Computed values

HSE06-D3(BJ)//r2SCAN+rVV10 predicts that the reaction O-H* + BCl3 → O-BCl2* + HCl (first ligand exchange) on amorphous InGaZnO4 with 6.9 × 10¹⁴ OH groups/cm² (slab area 1.16 nm² per cell) (remark: one patch of a glass that a learned potential made; other bonds change too) has a calculated HOMO–LUMO gap of the thin slab after reaction (including surface states, any gaseous by-product removed) of 3.01 eV, a highest occupied level of the slab relative to the vacuum level after the reaction and removal of any gaseous product of -6.80 eV and a vacuum-aligned lowest empty level of the slab after reaction and purge of any gaseous product of -3.79 eV.
HSE06-D3(BJ)//r2SCAN+rVV10 predicts that the reaction O-H* + Ru(tmm)(CO)3 → O-Ru(CO)3(tmm·H)* (Ru(tmm)(CO)3 = tricarbonyl(trimethylenemethane)ruthenium) at a full inhibitor layer of butyl(dimethylamino)dimethylsilane (bound by SiMe2(nBu)(NMe2) + H* → SiC6H15* + C2H7N; 2.1 per nm²), less one molecule per cell, on amorphous SiO2 with 4.1 OH per nm² (1.45 nm² cell) (remark: not checked against measurements; one patch of a glass that a learned potential made; the slab has a lower form) has a ΔE_rxn (separated reactants → adsorbed products) of -0.59 eV.
rev-vdW-DF2 predicts that the band of the antisymmetric stretch of H bonded to two Ga (mixed with the symmetric stretch of H bonded to two Ga; one mode per cell) at the reacting site after the step H2O(g) → OH* + H* (at an adatom and the nearest rest atom (bare Ga and bare Ga)) on clean GaN(0001)-2×2 with Ga adatoms (supercell cross-section 1.0 nm²) (remark: not checked against measurements; the product may have lower forms) has an IR intensity per cell with the field normal to the surface of 11 km/mol.
LAK on r2SCAN geometries gives an O atom (neighbours In at 2.14 Å (which has 6 O), In at 2.17 Å (4 O), Zn at 2.20 Å (5 O), In at 2.21 Å (6 O); 3.76 Å from the defect) at an O vacancy holding one H (charge 0; as H on metal; the missing O was bonded to 3 In and 1 Ga; nearest metals In at 2.0 Å, Ga at 2.1 Å, In at 2.2 Å, In at 2.3 Å and Zn at 3.2 Å) in amorphous mixed oxide of indium, gallium and zinc in the atomic proportions 3:1:2 (remark: not checked against measurements; a learned potential made the glass; it may ionize in a larger cell; this form is never the stable one in HSE06) a ¹⁷O a_iso of -37.9 MHz, a smallest-magnitude ¹⁷O A-tensor principal component of -28.7 MHz, a principal value of A(¹⁷O) with the second-largest magnitude of -28.9 MHz and an oxygen-17 principal hyperfine parameter A of largest magnitude of -56.2 MHz.
r2SCAN+rVV10//rev-vdW-DF2 gives Rh(CF3C(O)CC(CF3)O)(ads) on Rh(211) (remark: the same calculation in rev-vdW-DF2 missed its lab check; the slab's lower magnetic state isn't used) a formation energy referenced to solid Rh and gas-phase H2O, CH4, HF and H2 of 9.43 eV.
r2SCAN on HSE06 geometries predicts that the (N_i–C_i) defect complex in Si-I (charge 0, spin 1/2, about Cs symmetry, nucleus: Si with 4 Si at 2.33 to 2.36 Å, 5.14 Å from the atom with the most spin, mean of 2 alike) has a local spin population from Voronoi analysis of 0.016 electrons.
harmonic transition-state theory on RPBE//rev-vdW-DF2 gives the elementary step SiI3CH3* + * → SiI2CH3* + I* on TaSi2(10-12) with Si termination (remark: the reactant is unbound in this method, so this means little) a log10 k_fwd (s⁻¹) at 200 °C of 9.5, a log10 k_fwd (s⁻¹) at 300 °C of 10.0 and a log10 k_fwd (s⁻¹) at 400 °C of 10.4.
LC-ωPBE-D3(BJ)/SMD//B3LYP-D4 gives the aqueous cleavage of the Si-O bond of Si(OH)2-O in the ring Si(OH)2O(SiH2O)4 (a cluster model of SiO2) by water (3 further explicit waters, in pure water, an alternative to the lowest path found, associative path) (remark: this method missed its lab check) a Gibbs free energy of activation ΔG‡ at 25 °C for the greatest climb from the reactants or any previously reached minimum of 78.3 kJ mol⁻¹.
LAK on r2SCAN geometries gives the metal atom (of those within 4 Å) whose 1s level changes most at an O vacancy (charge +2) in amorphous mixed oxide of indium, gallium and zinc in the atomic proportions 4:1:1 (remark: such values missed their lab check, which had only other elements; a learned potential made the glass; most sites include a lasting rearrangement of the glass) a 13-site mean of the magnitude of C_Q = eQV_zz/h for In-115 where the atom in question is In of 229 MHz, a ¹¹⁵In C_Q magnitude (min. of 13 In sites) of 92 MHz, a ¹¹⁵In quadrupole coupling e²qQ/h (C_Q), largest magnitude among 13 sites occupied by In of 382 MHz and a 1σ variation over 13 In sites in the unsigned ¹¹⁵In NMR quadrupolar coupling C_Q of 84 MHz.
LAK ΔSCF on r2SCAN geometries predicts that an O atom (bonded to 1 Ti at 2.06 Å, 2 Hf at 2.14 to 2.21 Å and 1 La at 2.48 Å; bonded to the added La; 2.1 Å into the amorphous HfO2 from the electrode's outer plane) at La on Hf's site (2.9 Å into the amorphous HfO2 from the electrode's outer plane) in a stack of junction of amorphous HfO2 and amorphous SiO2 between TiN(001) slabs with its oxygen content raised by 1.7 atoms per square nanometer (remark: atoms' shifts narrowly missed their lab check; one small model of the interface; includes a wider rearrangement of the stack; the shift's zero is unsure by a few tenths of an eV) has a ΔEB(O 1s) relative to the mean EB 3 to 5.5 Å from the metal in amorphous HfO2 without the defect of -0.67 eV.
ωB97X-D3(BJ) gives gaseous NbO(NH2)3⁻ (doublet, anion of: triamidooxoniobium) a min. Hirshfeld spin pop., single NH2 ligand of 0.02 and a maximum Hirshfeld spin population on a single amido ligand of 0.07.
optB88-vdW//r2SCAN+rVV10 gives the reaction [C6H17N2Si]* + MoO2Cl2 → Cl* + [C6H17N2Si]MoO2Cl* at a full inhibitor layer of bis(dimethylamino)dimethylsilane (bound by SiMe2(NMe2)2 → SiC6H17N2* + ½ H2; 1.9 per nm²) on Ru (0001), bare (simulation cell cross-section 1.57 nm²) (remark: not checked against measurements) a ΔE_rxn (separated reactants → adsorbed products) of -0.88 eV.
HISS gives dangling bond on a silicon atom with two Si and one O nearest neighbors, in the vicinity of the interface of the Si(001)/SiO2/HfO2 stack (0.6 Å into the Si from interface 1, the upper (001) face of Si against SiO2, Fermi level at the VBM of Si, against H2 molecules) (remark: one site in one model; not checked against measurements) an E_f from the H-passivated site, q = +1 of 0.83 eV, an E_f from the H-passivated site, q = 0 of 1.34 eV and an E_f from the H-passivated site, q = -1 of 3.02 eV.
PBE0-D3(BJ)/SMD//B3LYP-D4 predicts that the aqueous cleavage of the Si-N bond of Si(NH2)3-N(SiH3)2 (a cluster model of silicon nitride) by F⁻ (3 further explicit waters, etchant at 1 mol/L, associative path) (remark: this method missed its lab check) has a Gibbs free energy of the reactant complex relative to the separated reactants at 25 °C of 23.0 kJ mol⁻¹, a free energy of the Si–F bond-forming transition state TS1 relative to the isolated reactants at 25 °C of 60.3 kJ mol⁻¹, a relative Gibbs energy of the intermediate adduct (25 °C, separated reactants taken as zero) of 46.9 kJ mol⁻¹, a ΔG‡(TS2) with respect to the separated reactants for Si–N bond scission at 25 °C of 83.8 kJ mol⁻¹ and a free energy of the product complex with respect to the isolated reactants at 25 °C of 16.0 kJ mol⁻¹.
optB88-vdW//rev-vdW-DF2 predicts that the elementary step *Al(CH3CH(CH2)CH3)F2 → *Al(CH3CH(CH2)CH3)F + *F on RhAl(110) (Al/Rh-terminated) (remark: the same calculation in rev-vdW-DF2 missed its lab check) has an Ea from the adsorbed reactant of 0.68 eV and a TS energy vs. gas-phase reactant of -1.46 eV.
r2SCAN+rVV10 predicts that ZrO2 (polar orthorhombic, No. 29) doped with La and Ta on 12.5% and 12.5% of the cation sites respectively (zero external stress, random alloy modelled by one Zr24La4Ta4O64 SQS) (remark: the polar phase is strongly distorted) has a mean atomic charge of La from Bader analysis of 2.16 e, a mean atomic charge of Zr from Bader analysis of 2.69 e, a mean atomic charge of Ta from Bader analysis of 3.01 e and a mean atomic charge of O from Bader analysis of -1.33 e.
DFT (r2SCAN) gives cleavage on the (11-20) plane of lithium niobium oxide LiNbO3 in R3c (LiNbO3-type structure, a corrugated cut whose sides interlock by 0.73 Å, with O outermost on both sides) (remark: this cut was chosen for its relaxed work, and a flat one may break fewer bonds) an energy per unit area to pull the two half-crystals rigidly apart by 0.15 Å of 0.104 J/m^2, an energy per unit area to pull the two half-crystals rigidly apart by 0.3 Å of 0.367 J/m^2, an energy per unit area to pull the two half-crystals rigidly apart by 0.45 Å of 0.722 J/m^2, an energy per unit area to pull the two half-crystals rigidly apart by 0.6 Å of 1.116 J/m^2, an energy per unit area to pull the two half-crystals rigidly apart by 0.8 Å of 1.644 J/m^2 and an energy per unit area to pull the two half-crystals rigidly apart by 1.05 Å of 2.240 J/m^2.
ωB97M-V//ωB97X-D3(BJ) gives gaseous Sn(NCO)4 (name: tetrakis(isocyanato)tin) (remark: not checked against measurements) a vertical ionization energy of 11.57 eV, an adiabatic ionization potential of 10.85 eV, a VEA of 0.59 eV, an adiabatic electron affinity Eea of 2.54 eV and an anion vertical detachment energy of 4.29 eV.
r2SCAN+rVV10//rev-vdW-DF2 gives the Cu(111)-mediated dissociation BH2N(C(CH3)(NCH(CH3)2))(CH(CH3)2)_ad → BHN(C(CH3)(NCH(CH3)2))(CH(CH3)2)_ad + H_ad (remark: the same calculation in rev-vdW-DF2 missed its lab check) an Ea from the adsorbed reactant of 0.60 eV and a TS energy vs. gas-phase reactant of -1.03 eV.
HSE06 on r2SCAN geometries predicts that a Ga atom (neighbours O at 1.83, 1.87 and 1.89 Å; nearest metal Ga at 2.63 Å; 1.85 Å from the defect) with the most spin in its sphere at an O vacancy holding one H (charge 0; as H on metal; the missing O was bonded to 3 Ga; nearest metals Ga at 1.7 Å, Ga at 1.9 Å, Ga at 2.1 Å, Ga at 3.4 Å and Ga at 3.5 Å) in amorphous Ga-Zn oxide (Ga:Zn = 5:1) (remark: not checked against measurements; a learned potential made the glass; it may ionize in a larger cell; this method's Ga and In couplings were 30 to 70% too small in two measured radicals; the isotropic part lacks core polarization; this form is never the stable one in HSE06) has a Fermi contact term of the ⁶⁹Ga nucleus of 1638 MHz, a ⁶⁹Ga hyperfine tensor eigenvalue closest to zero of 1588 MHz, an intermediate-magnitude principal value of the ⁶⁹Ga hyperfine tensor of 1590 MHz and a ⁶⁹Ga HFC tensor principal value of greatest magnitude of 1736 MHz.
ωB97X-D3(BJ) predicts that gaseous MoO(OC6H5)(OH)Cl2 has an electric dipole moment of 3.16 D.
optB88-vdW//rev-vdW-DF2 gives MoF5 on the Si-terminated (110) surface of Mo5Si3 (remark: the same calculation in rev-vdW-DF2 missed its lab check; some starts fell apart, so it may be short-lived) an adsorption energy ΔE_ads (exothermic negative) of -2.70 eV and a formation energy referenced to solid Mo and gas-phase HF and H2 of -3.73 eV.
CCSD(T)//ωB97X-D3(BJ) gives the gas-phase dissociation V(O)Me2 → VMe2 + O (remark: not checked against measurements; some of this molecule's thresholds have a large triples correction) a 0 K bond dissociation energy of 6.87 eV.
LAK + Landauer transport predicts that the Σ15 (5-12)[11-2] symmetric tilt grain boundary in bcc Nb (remark: the same calculation in r2SCAN missed its lab check) has an areal resistance of 0.607 fΩ m², a mean reflection coefficient for electrons of 53.3 % and a Landauer G/A of 0.8789 ×10¹⁵ S/m².